According to r²SCAN+U, with Yb²⁺ and U = 5 eV, YbNiH$_{3}$ (space group Pm-3m) (U: 5, valence: 2) has a r2SCAN+U band gap including 4f electrons of 0.00 eV.